Relaxed structures from a DFT study of interstitial B at the coincidence interface of tetragonal MoSi2(110) with N-terminated WC-type TaN(0001)

They can include metastable forms and reference structures, such as a clean host or a free molecule. Learned potentials proposed many of the starting structures, and made any amorphous part.

A slab (BMo26N36Si52Ta27), relaxed in r2SCAN with the first 30 atoms held:
142
Lattice="9.0347 0 0 4.4959 7.8367 0 0 0 36.56" pbc="T T F"
Ta 1.524 0.861 13.285
Ta 4.496 0.863 13.322
Ta 2.999 3.505 13.303
Ta 4.472 6.081 13.3
Ta 7.511 6.122 13.287
Ta 10.539 6.083 13.31
Ta 7.519 0.87 13.385
Ta 6.007 3.479 13.376
Ta 9.02 3.482 13.363
N 9.16 1.657 14.522
N 10.509 4.342 14.503
N 4.483 4.357 14.505
N 7.504 4.51 14.52
N 12.018 6.946 14.511
N 2.969 1.717 14.634
N 5.902 1.678 14.597
N 5.995 6.963 14.581
N 8.972 6.95 14.637
Si 9.589 1.343 16.235
Si 7.448 5.036 16.233
Si 5.285 6.551 16.226
Mo 7.471 7.817 16.174
Si 5.327 1.342 16.294
Si 2.987 2.552 16.283
Si 9.707 6.548 16.286
Mo 5.165 3.935 16.488
Mo 9.79 3.927 16.455
Mo 11.992 7.749 16.491
Si 11.974 5.192 16.64
Si 7.537 2.621 16.73
N 6.027 1.749 6.52
N 9.043 1.748 6.514
N 3.018 1.75 6.503
N 4.517 4.361 6.507
N 7.527 4.364 6.513
N 10.538 4.361 6.506
N 6.013 6.973 6.498
N 9.027 6.974 6.504
N 12.038 6.976 6.509
Ta 1.507 0.871 7.495
Ta 4.515 0.873 7.505
Ta 7.528 0.877 7.516
Ta 3.004 3.484 7.493
Ta 6.018 3.485 7.514
Ta 9.023 3.484 7.51
Ta 4.505 6.1 7.492
Ta 7.513 6.101 7.496
Ta 10.524 6.1 7.495
N 3.004 1.74 9.08
N 6.017 1.742 9.1
N 9.018 1.742 9.092
N 4.506 4.349 9.082
N 7.51 4.347 9.091
N 10.519 4.351 9.08
N 5.998 6.965 9.075
N 9.011 6.968 9.081
N 12.021 6.973 9.084
Ta 1.5 0.871 10.449
Ta 2.999 3.482 10.449
Ta 4.496 6.095 10.448
Ta 7.509 6.096 10.45
Ta 4.512 0.871 10.463
Ta 7.522 0.872 10.477
Ta 6.011 3.482 10.474
Ta 9.019 3.482 10.466
Ta 10.52 6.096 10.451
N 5.99 6.96 11.848
N 6.012 1.74 11.904
N 9.031 1.742 11.881
N 3.007 1.754 11.862
N 4.5 4.353 11.856
N 7.516 4.358 11.879
N 10.523 4.353 11.856
N 9.024 6.963 11.864
N 12.022 6.965 11.859
Si 6.376 7.184 18.543
Si 4.072 0.617 18.605
Mo 1.847 1.94 18.636
Mo 8.608 5.865 18.634
Si 8.632 0.6 18.665
Mo 6.338 1.93 18.709
Si 4.107 3.242 18.665
Si 10.847 4.541 18.71
Si 6.326 4.579 18.664
Mo 4.102 5.866 18.715
Si 10.862 7.178 18.666
Si 8.643 3.264 18.767
Si 5.228 1.287 20.941
Si 9.771 1.29 20.919
Si 2.953 2.579 20.907
Si 7.463 2.582 20.942
Mo 5.227 3.895 20.942
Mo 9.744 3.904 20.941
Si 7.49 5.226 20.917
Si 12.024 5.223 20.93
Si 5.214 6.512 20.928
Si 9.712 6.508 20.904
Mo 7.471 7.818 20.919
Mo 11.986 7.825 20.937
Si 4.077 0.624 23.202
Si 8.615 0.625 23.189
Mo 1.838 1.945 23.197
Mo 6.356 1.931 23.194
Si 4.104 3.253 23.189
Si 8.626 3.256 23.177
Si 6.338 4.553 23.189
Si 10.869 4.552 23.188
Mo 4.091 5.871 23.192
Mo 8.607 5.859 23.198
Si 6.355 7.174 23.203
Si 10.87 7.171 23.175
Si 7.47 2.598 25.394
Mo 5.219 3.907 25.421
Mo 9.751 3.901 25.447
Si 12.028 5.22 25.442
Si 5.229 1.297 25.456
Si 9.775 1.298 25.466
Si 2.952 2.579 25.501
Si 7.485 5.23 25.472
Si 5.229 6.502 25.537
Si 9.713 6.507 25.462
Mo 7.458 7.826 25.481
Mo 11.985 7.815 25.459
Si 8.623 0.577 27.586
Mo 6.411 2.022 27.601
Si 8.509 3.346 27.557
Si 10.913 4.544 27.591
Si 4.198 3.153 27.69
Si 6.317 4.569 27.698
Mo 4.101 5.738 27.704
Mo 8.662 5.86 27.692
Si 10.719 7.356 27.672
Si 4.031 0.638 27.761
Mo 1.795 1.956 27.773
Si 6.442 7.072 28.003
B 8.743 2.09 29.202
Si 7.022 0.734 29.686
Si 2.946 3.666 29.686
Si 9.336 4.137 29.684
Mo 11.023 6.065 29.668
Mo 4.791 7.746 29.746
Si 4.308 5.399 30.344

A slab (BMo26N36Si52Ta27), relaxed in r2SCAN with the first 30 atoms held:
142
Lattice="9.0347 0 0 4.4959 7.8367 0 0 0 36.56" pbc="T T F"
Ta 1.524 0.861 13.285
Ta 4.496 0.863 13.322
Ta 2.999 3.505 13.303
Ta 4.472 6.081 13.3
Ta 7.511 6.122 13.287
Ta 10.539 6.083 13.31
Ta 7.519 0.87 13.385
Ta 6.007 3.479 13.376
Ta 9.02 3.482 13.363
N 9.16 1.657 14.522
N 10.509 4.342 14.503
N 4.483 4.357 14.505
N 7.504 4.51 14.52
N 12.018 6.946 14.511
N 2.969 1.717 14.634
N 5.902 1.678 14.597
N 5.995 6.963 14.581
N 8.972 6.95 14.637
Si 9.589 1.343 16.235
Si 7.448 5.036 16.233
Si 5.285 6.551 16.226
Mo 7.471 7.817 16.174
Si 5.327 1.342 16.294
Si 2.987 2.552 16.283
Si 9.707 6.548 16.286
Mo 5.165 3.935 16.488
Mo 9.79 3.927 16.455
Mo 11.992 7.749 16.491
Si 11.974 5.192 16.64
Si 7.537 2.621 16.73
N 6.027 1.749 6.52
N 9.043 1.748 6.514
N 3.018 1.75 6.503
N 4.517 4.361 6.507
N 7.527 4.364 6.513
N 10.538 4.361 6.506
N 6.013 6.973 6.498
N 9.027 6.974 6.504
N 12.038 6.976 6.509
Ta 1.507 0.871 7.495
Ta 4.515 0.873 7.505
Ta 7.528 0.877 7.516
Ta 3.004 3.484 7.493
Ta 6.018 3.485 7.514
Ta 9.023 3.484 7.51
Ta 4.505 6.1 7.492
Ta 7.513 6.101 7.496
Ta 10.524 6.1 7.495
N 3.004 1.74 9.08
N 6.017 1.742 9.1
N 9.018 1.742 9.092
N 4.506 4.349 9.082
N 7.51 4.347 9.091
N 10.519 4.351 9.08
N 5.998 6.965 9.075
N 9.011 6.968 9.081
N 12.021 6.973 9.084
Ta 1.5 0.871 10.449
Ta 2.999 3.482 10.449
Ta 4.496 6.095 10.448
Ta 7.509 6.096 10.45
Ta 4.512 0.871 10.463
Ta 7.522 0.872 10.477
Ta 6.011 3.482 10.474
Ta 9.019 3.482 10.466
Ta 10.52 6.096 10.451
N 5.99 6.96 11.848
N 6.012 1.74 11.904
N 9.031 1.742 11.881
N 3.007 1.754 11.862
N 4.5 4.353 11.856
N 7.516 4.359 11.88
N 10.523 4.353 11.855
N 9.024 6.963 11.864
N 12.022 6.965 11.859
Si 6.376 7.183 18.545
Si 4.073 0.617 18.608
Mo 1.846 1.939 18.63
Mo 8.608 5.865 18.629
Si 8.632 0.6 18.667
Mo 6.337 1.93 18.706
Si 4.107 3.241 18.666
Si 10.847 4.54 18.712
Si 6.327 4.579 18.665
Mo 4.103 5.866 18.711
Si 10.862 7.178 18.668
Si 8.642 3.264 18.77
Si 5.23 1.287 20.944
Si 9.769 1.29 20.923
Si 2.952 2.579 20.909
Si 7.465 2.582 20.948
Mo 5.227 3.896 20.936
Mo 9.743 3.903 20.938
Si 7.49 5.224 20.92
Si 12.019 5.221 20.93
Si 5.214 6.512 20.926
Si 9.714 6.507 20.908
Mo 7.472 7.819 20.911
Mo 11.986 7.824 20.933
Si 4.083 0.628 23.198
Si 8.614 0.627 23.196
Mo 1.838 1.943 23.193
Mo 6.361 1.928 23.189
Si 4.103 3.25 23.182
Si 8.627 3.252 23.193
Si 6.34 4.55 23.196
Si 10.863 4.547 23.203
Mo 4.086 5.873 23.178
Mo 8.609 5.857 23.191
Si 6.357 7.175 23.192
Si 10.87 7.172 23.186
Si 7.461 2.601 25.431
Mo 5.227 3.912 25.387
Si 2.991 5.209 25.433
Si 5.212 1.314 25.465
Si 9.768 1.296 25.478
Si 2.973 2.594 25.506
Mo 9.749 3.903 25.476
Si 7.494 5.214 25.46
Si 5.229 6.515 25.465
Si 9.713 6.503 25.466
Mo 7.461 7.821 25.465
Mo 11.98 7.824 25.465
Mo 6.335 1.995 27.614
Si 6.332 4.537 27.627
Si 10.996 4.51 27.63
Mo 4.135 5.808 27.597
Si 4.046 0.651 27.733
Si 8.562 0.735 27.695
Mo 1.82 1.933 27.742
Si 8.54 3.25 27.686
Mo 8.648 5.833 27.706
Si 10.718 7.309 27.669
Si 6.421 7.045 27.799
Si 4.14 3.235 27.978
B 2.408 3.481 29.564
Mo 11.029 5.986 29.623
Si 7.103 0.642 29.654
Mo 4.812 7.437 29.701
Si 9.278 4.284 29.769
Si 4.057 4.762 29.975
Si 10.031 2.054 30.2

A slab (BMo26N36Si52Ta27), relaxed in r2SCAN with the first 30 atoms held:
142
Lattice="9.0347 0 0 4.4959 7.8367 0 0 0 36.56" pbc="T T F"
Ta 1.524 0.861 13.285
Ta 4.496 0.863 13.322
Ta 2.999 3.505 13.303
Ta 4.472 6.081 13.3
Ta 7.511 6.122 13.287
Ta 10.539 6.083 13.31
Ta 7.519 0.87 13.385
Ta 6.007 3.479 13.376
Ta 9.02 3.482 13.363
N 9.16 1.657 14.522
N 10.509 4.342 14.503
N 4.483 4.357 14.505
N 7.504 4.51 14.52
N 12.018 6.946 14.511
N 2.969 1.717 14.634
N 5.902 1.678 14.597
N 5.995 6.963 14.581
N 8.972 6.95 14.637
Si 9.589 1.343 16.235
Si 7.448 5.036 16.233
Si 5.285 6.551 16.226
Mo 7.471 7.817 16.174
Si 5.327 1.342 16.294
Si 2.987 2.552 16.283
Si 9.707 6.548 16.286
Mo 5.165 3.935 16.488
Mo 9.79 3.927 16.455
Mo 11.992 7.749 16.491
Si 11.974 5.192 16.64
Si 7.537 2.621 16.73
N 6.027 1.749 6.52
N 9.043 1.748 6.514
N 3.018 1.75 6.503
N 4.517 4.361 6.507
N 7.527 4.364 6.513
N 10.538 4.361 6.506
N 6.013 6.973 6.497
N 9.027 6.974 6.504
N 12.038 6.976 6.509
Ta 1.507 0.871 7.495
Ta 4.515 0.873 7.504
Ta 7.528 0.877 7.516
Ta 3.004 3.484 7.493
Ta 6.018 3.485 7.514
Ta 9.023 3.484 7.51
Ta 4.505 6.1 7.492
Ta 7.513 6.101 7.496
Ta 10.524 6.1 7.495
N 3.004 1.74 9.08
N 6.017 1.742 9.1
N 9.018 1.742 9.092
N 4.506 4.349 9.082
N 7.51 4.347 9.091
N 10.519 4.351 9.08
N 5.998 6.965 9.075
N 9.011 6.968 9.081
N 12.021 6.973 9.084
Ta 1.5 0.871 10.449
Ta 2.999 3.482 10.449
Ta 4.496 6.095 10.448
Ta 7.509 6.096 10.45
Ta 4.512 0.871 10.463
Ta 7.522 0.872 10.477
Ta 6.011 3.482 10.474
Ta 9.019 3.482 10.466
Ta 10.52 6.096 10.451
N 5.99 6.96 11.848
N 6.012 1.74 11.904
N 9.031 1.742 11.881
N 3.007 1.754 11.862
N 4.5 4.353 11.856
N 7.516 4.359 11.879
N 10.523 4.353 11.855
N 9.024 6.963 11.864
N 12.022 6.964 11.859
Si 6.377 7.182 18.546
Si 4.073 0.616 18.609
Mo 1.846 1.938 18.628
Mo 8.608 5.863 18.627
Si 8.632 0.599 18.667
Mo 6.338 1.928 18.705
Si 4.107 3.24 18.666
Si 10.848 4.539 18.712
Si 6.327 4.578 18.666
Mo 4.103 5.865 18.711
Si 10.862 7.176 18.668
Si 8.642 3.262 18.77
Si 5.23 1.285 20.944
Si 9.77 1.287 20.923
Si 2.953 2.577 20.909
Si 7.466 2.58 20.947
Mo 5.228 3.893 20.935
Mo 9.745 3.9 20.936
Si 7.49 5.221 20.92
Si 12.021 5.219 20.933
Si 5.215 6.51 20.926
Si 9.714 6.505 20.907
Mo 7.472 7.816 20.909
Mo 11.987 7.823 20.931
Si 4.083 0.623 23.199
Si 8.617 0.625 23.196
Mo 1.84 1.939 23.19
Mo 6.361 1.927 23.189
Si 4.104 3.248 23.184
Si 8.628 3.25 23.19
Si 6.342 4.548 23.195
Si 10.862 4.544 23.204
Mo 4.088 5.869 23.18
Mo 8.608 5.855 23.184
Si 6.357 7.171 23.198
Si 10.871 7.17 23.182
Si 7.473 2.603 25.43
Mo 5.225 3.912 25.397
Si 2.993 5.214 25.425
Si 5.215 1.306 25.458
Si 9.773 1.298 25.48
Si 2.974 2.581 25.501
Mo 9.752 3.899 25.46
Si 7.496 5.211 25.466
Si 5.233 6.515 25.497
Si 9.708 6.496 25.458
Mo 7.463 7.816 25.462
Mo 11.986 7.819 25.459
Mo 6.347 1.994 27.598
Si 6.339 4.545 27.634
Si 10.997 4.481 27.589
Mo 4.121 5.792 27.631
Si 10.719 7.303 27.629
Si 4.046 0.629 27.743
Si 8.565 0.736 27.682
Mo 1.831 1.927 27.747
Mo 8.669 5.818 27.701
Si 8.538 3.273 27.755
Si 4.174 3.236 27.869
Si 6.431 7.048 27.875
B 9.483 4.266 29.366
Si 7.027 0.629 29.621
Mo 10.935 5.962 29.588
Mo 4.787 7.53 29.742
Si 2.504 3.397 29.912
Si 9.565 2.225 30.096
Si 4.142 5.048 30.118
